First-principles data

| crystal | symmetry | case | functional | remark | result |
|---|---|---|---|---|---|
| SrTiO3–SrHfO3 perovskite superlattice with (110) orientation | - | 2/2 layers, relaxed at zero stress, Pc, referred to pseudocubic axes, a ≤ b, uniform domain at 0 K, clamped | r2SCAN+rVV10 with PBEsol's Born charges and ε∞ | this method missed its lab check; the cell is polar, so this may be a frozen ferroelectric's response; omits the quantum motion that keeps real SrTiO3 non-polar | minimum eigenvalue of the total (electronic + ionic) dielectric tensor 29.1; median eigenvalue of the static permittivity tensor εs 53.6; static dielectric constant κ along the highest-permittivity principal axis 58.1 |
| clean NiSi(010) surface (indexed in Pnma with b as the shortest axis) | - | surface Ni atom (bonded to 5 Si, and to I and Ti of the adsorbate; level with the adsorbate-free surface's top heavy atom) beside intact adsorbed TiI4, at a coverage of 0.89/nm² | RPBE ΔSCF on r2SCAN+rVV10 geometries | its lab check passed, but had no case like this; the thin slab distorts; the surface is metastable, as it has a lower form; partly dissociated, with a bond stretched by over 18%; its calibration, in a metal, may not carry over; at best metastable, as a reacted form is lower | Ni 2p3/2 core-level binding energy relative to EF (calibrated against one experimental peak) 852.71 eV |
| rhombohedral lanthanum aluminium oxide | - | H in an interstitial position, M_tot = 1 μ_B at q = 0, M_tot = 0 μ_B at q = -1 | HSE06 | one charge is never the lowest (negative U); one vibration describes it poorly; from an extrapolated curve; such barriers missed their lab check, and real ones can be far lower | classical electron trapping barrier from configuration-coordinate potential energy curves, defect charge 0 before capture 0.00 eV |
| O-deficient, Zn-doped monoclinic Hf0.5Zr0.5O2 (P21/c), 3.12% of cation sites holding Zn and 1.56% of O sites empty for charge neutrality | - | Zr16Hf15ZnO63 SQS supercell, one configuration, matched to the polar phase's (001) plane at 0% biaxial strain, own lowest-energy orientation | HSE06 on r2SCAN+rVV10 geometries | not checked against measurements | highest occupied level relative to that of the polar Pca2_1 film, aligned at the anions -0.12 eV; conduction band edge relative to that of the polar Pca21 film, with levels aligned at the anions 0.15 eV |
| diamond(100)-(2×1), with one H on each dimer atom | - | recoil ejection of CH from the surface, kick along the outward normal to the group CH as a whole, which has 3 C-C bonds to the surface and whose C lies 1.01 Å below the highest atom, 1.01 nm² cell at 0 K | r2SCAN molecular dynamics | not checked against measurements | residual outward E_trans of escaped CH (est., E_recoil = 15.74 eV) 0.44 eV |
| otherwise H-saturated Ge(001)(2×1) | - | reaction SiH3Cl(g) → SiH3* + Cl* (dissociative adsorption; SiH3 goes to the Ge atom and Cl to the Sn atom) at neighbouring atoms of two dimers in one row (bare Ge and bare Sn), surface cell area 2.56 nm² | rev-vdW-DF2//r2SCAN+rVV10 | not checked against measurements | adsorption energy before reaction (negative if bound) -0.41 eV; product energy referenced to the separated reactants -1.28 eV |
| Mo(CO)6 on θ-TaN(0001) with a full NH layer in place of the next N layer | - | 1.12 intact molecules per nm² | vdW-DF2 | not checked against measurements; an idealized termination | adsorption energy, defined as E(adsorbate/surface) − E(surface) − E(free adsorbate) -0.42 eV |
| CH3OH* → CH3* + OH* on PF3-precovered Ir(111) (2.9 PF3/nm²) | - | 1.03 nm² surface supercell | rev-vdW-DF2 | this method missed its lab check on clean surfaces' barriers | activation energy from the adsorbed reactant 1.95 eV; reverse activation barrier from the separately adsorbed products 1.97 eV; ETS relative to the gas-phase reactant 1.20 eV; transition-state destabilisation relative to the clean surface, both energies referenced to the gas (positive = less stable) -0.25 eV |
| Si0.5Ge0.5(100)-(2×1) surface, each dimer atom capped by one Cl | - | etch step (*Ge)(*Si)GeCl2 + Cl(g) → (*Ge)GeCl3 + *Si• (Cl• breaking the Ge-Si back bond, from the Ge side; once the site has reacted with 1 Cl2), at a site where one Ge atom starts bonded to Cl at 2.18, Cl at 2.27, Si at 2.44, Ge at 2.53 Å, 1.22 nm² cell | HSE06-D3(BJ)//r2SCAN+rVV10 | this method missed its lab check on barriers; includes the strain of a crowded layer; one random arrangement of the alloy; semilocal DFT tends to lower or remove radicals' barriers; the path was followed in a higher electronic state; the saddle may be that of another motion | ΔE‡ relative to the adsorbed state 0.32 eV; reverse reaction barrier 2.16 eV |
| beta-gallium sesquioxide | C2/m | Li atom occupying a Ga lattice site next to a Fe atom occupying a Ga lattice site, charge +1, spin 3, on the Ga site with 4 O at a mean 1.84 Å and the Ga site with 6 O at a mean 2.00 Å, about C1 symmetry, nucleus: O with 1 Fe at 1.71 Å, 1 Li at 1.96 Å and 1 Ga at 2.04 Å, 1.71 Å from the atom with the most spin | PBEsol on HSE06 geometries | not a gapped ground state in this method | ¹⁷O Fermi contact term -2.87 MHz; anisotropic ¹⁷O hyperfine coupling constant b (A∥ = a + 2b) 5.87 MHz; ¹⁷O quadrupolar coupling constant CQ -4.06 MHz; net spin within the atom's Voronoi cell 0.299 electrons |
| F on O's site in amorphous In-Ga oxide (In:Ga = 1:1) | - | at an O site originally bonded to Ga at 1.88 Å, Ga at 1.93 Å, In at 2.17 Å | HSE06 (relaxed in HSE06) | a learned potential made the glass; not checked against measurements; one site in one model; includes a lasting rearrangement of the glass | Fermi level, counted upwards from the conduction band minimum, at which the ion takes two electrons and parts into a neutral O vacancy and a distant ion (charge +1) 0.82 eV |
| α-quartz SiO2 | P3221 | S on O's site next to Zr on Si's site, net spin 0 μB at charge +2 and 1 μB at charge +1, in a metastable form at charge +1 | r2SCAN | it has rearranged away from the named sites; such values missed their lab check | E_rel (q = +1, from the q = +2 geometry) 3.50 eV |